## cubic Sc3Ni3Al4 [Im-3m]
r2SCAN meta-GGA results
magnetization M: 0.00 Bohr magnetons per atom

## CsRbAu2 [I-42d]
GGA-PBE results
E_form: -0.19 eV per atom

## monoclinic KFeS2 (potassium dithioferrate) [C2/c]
r2SCAN+rVV10 results
volumetric mass density: 2.74 g/cm3
energy relative to the most stable decomposition products: -45 meV/atom
E_coh: 4.03 eV per atom
expt.: density 2.56 g/cm³

## tetragonal Li2BaSiS4 [I-42m]
r2SCAN+rVV10 results
magnetization M: 0.00 Bohr magnetons per atom

## tetragonal HoCoBS [P4/nmm]
GGA-PBE results
bulk elastic modulus: 103 GPa

## CaCrN [P42/mmc]
r2SCAN meta-GGA results
mean atomic volume: 16.3 Å3/atom

## monoclinic KTi2VO6 [C2/m]
r2SCAN+rVV10 results
remark: the magnetic order is undecided
largest site-resolved magnetic moment: 1.43 μ_B
magnetization: 0.18 T
ferromagnetic stabilization energy relative to the lowest competing magnetic order: 0.0 meV per magnetic atom

## CsPbF3 [R3c]
HSE06 hybrid DFT results
calculated E_g^dir: 4.83 eV

## orthorhombic CsNO3 (cesium nitrate) [Pmmn]
r2SCAN meta-GGA results
rigidity modulus: 10 GPa
elastic modulus (E): 26 GPa

## tetragonal LuTaO4 (lutetium tantalate) [P4/nbm]
r2SCANh results
calculated E_g^dir: 5.60 eV
volumetric mass density: 10.02 g/cm3
expt.: LuTaO4 (phase not stated): density 9.75 g/cm³

## Cu2Mg3Ni2O8 [C2/m]
r2SCAN meta-GGA results
volumetric mass density: 5.14 g/cm3
energy relative to the most stable decomposition products: 37 meV/atom
E_coh: 4.73 eV per atom
N(E_F): 0.15 per eV per atom

## orthorhombic SrYNiGe3 [Cmmm]
r2SCAN meta-GGA results
mean atomic volume: 21.4 Å3/atom

## tetragonal LiAu2P [I41/amd]
HSE06 hybrid DFT results
calculated E_g^dir: 1.74 eV

## orthorhombic ZrNb3B5 [Cmcm]
GGA-PBE results
volumetric mass density: 7.07 g/cm3
energy relative to the most stable decomposition products: 17 meV/atom
E_coh: 7.35 eV per atom
N(E_F): 0.19 per eV per atom

## orthorhombic SmIrGe [Pnma]
GGA-PBE results
remark: 4f moments left out
magnetization M: 0.00 Bohr magnetons per atom

## ThAgSi [P63/mmc]
r2SCAN meta-GGA results
remark: the magnetic order is undecided
magnetization M: 0.11 Bohr magnetons per atom

## tetragonal Rb2LiAlSb2 [P-4m2]
GGA-PBE results
magnetization M: 0.00 Bohr magnetons per atom

## tetragonal Eu3SiO5 [I4/mcm]
r2SCAN meta-GGA results
E_form: -3.16 eV per atom

## monoclinic Bi3Al2Te3Br6Cl3 [Cm], spin polarization neglected
r2SCAN+D4 results
mean atomic volume: 35.5 Å3/atom

## tetragonal Cs4CoO4 [P-421c]
GGA-PBE results
mean atomic volume: 28.2 Å3/atom

## monoclinic Li2ZnSiSe4 [P21/c]
HSEsol results
mean atomic volume: 23.0 Å3/atom

## tetragonal ScBeP [I41md]
r2SCAN meta-GGA results
mean atomic volume: 13.8 Å3/atom

## monoclinic Hf(SeO3)2 (hafnium selenite) [P21/c]
r2SCAN meta-GGA results
volumetric mass density: 5.08 g/cm3
energy relative to the most stable decomposition products: -73 meV/atom
E_coh: 4.97 eV per atom

## tetragonal Fe5Al4 [I4/mmm]
r2SCAN meta-GGA results
largest site-resolved magnetic moment: 2.82 μ_B
magnetization: 1.25 T
absolute value of the spin polarization at E_F: 39 %
ferromagnetic stabilization energy relative to the lowest competing magnetic order: 119 meV per magnetic atom